Formula  System  Theory  Remark  Charge state stable throughout the band gap of amorphous Si₃N₄ [e]
Na interstitial near the SiO₂/Si₃N₄ interface  2.9 Å into the amorphous SiO2 from interface 2, bonded to 6 O at charge +1  HISS  one site in one model; shallow levels aren't counted  1